First-principles data

Crystal; Space group; System; Method; Calculated band gap [eV]
MgTiTeO6; P312; -; mBEEF; 3.0
Zr4Ge2CN; No. 164; at the lattice parameters of Zr4Sn2CN; DFT (PBEsol); 0.0